Simulation summary

formula  case  functional  remark  result
Langmuir–Hinshelwood step N(CH3)2* + H2O* → HN(CH3)2* + OH* on W(110)  -  optB88-vdW//rev-vdW-DF2  the same calculation in rev-vdW-DF2 missed its lab check  Ea relative to separately adsorbed reactants 0.40 eV
interstitial F in amorphous InGaZnO4 of low density (5.24 g/cm³)  at a site where it rests at charge -1 as a fluoride ion, with F bonded to Ga at 2.18 Å, In at 2.20 Å, In at 2.33 Å, Fermi level at the conduction band minimum, against ½F2  r2SCAN  a learned potential made the glass; not checked against measurements; one site in one model  E^f (q = -1) -2.71 eV
a-In–Ga–Zn–O with cation ratio In:Ga:Zn = 3:1:2  In atom (bonded to 4 O at 2.04 to 2.19 Å), non-defective cell, melt-quench realization 5  HSE06 on r2SCAN geometries  such values missed their lab check, which had only other elements; a learned potential made the glass  ¹¹⁵In C_Q 307 MHz
bare Cu(111)  Cl atom (bonded to Mo) of intact adsorbed MoCl5, coverage 1.14 per nm²  r2SCAN ΔSCF on r2SCAN+rVV10 geometries  not checked against measurements; a charge-transfer final state, so the main line may lie higher; may include a change of magnetic state  Cl 2p3/2 XPS chemical shift referenced to Cl bonded to H in the free HCl molecule after addition of the adsorbate-free surface's work function -5.31 eV; final-state relaxation contribution to the Cl 2p3/2 chemical shift from chlorine bonded to hydrogen in the free HCl molecule, vacuum-referenced by adding the adsorbate-free surface's work function -3.91 eV